DFT results

Sc2MoRu3 (space group Cmmm) / r2SCAN meta-GGA / modulus of rigidity (G) 91.8 GPa / Young's modulus 237 GPa / Poisson ratio (ν) 0.29 / density 8.60 g/cm³ / hydrostatic bulk modulus 187 GPa / A^U 0.18
LaMnO4 (space group I41/amd) / r2SCAN+U / size of the Mn NMR quadrupolar coupling CQ 36.0 MHz / highest nuclear quadrupole resonance frequency of manganese 10.8 MHz / principal component of the electric field gradient at the oxygen site 7.85 ×10²¹ V/m² / ηQ(O) 0.09 / size of the O NMR quadrupolar coupling CQ 4.86 MHz / highest nuclear quadrupole resonance frequency of oxygen 1.46 MHz
Mo1 O8 Pa1 Sc2 (space group Cmmm) / r2SCAN meta-GGA / conduction-band density-of-states effective mass 6.4 m_0 / effective density of states at the conduction band edge at room temperature 4.1e+20 cm^-3 / CB1–CB2 separation within the CBM spin channel 0.13 eV / hole effective mass mh* 8.1 m_0 / valence band DOS mass 9.4 m_0 / hole effective density of states (Nv) at room temperature 7.3e+20 cm^-3
Cl2 Cu3 Se2 (space group P2/m) / r2SCAN meta-GGA / calculated band gap 0.00 eV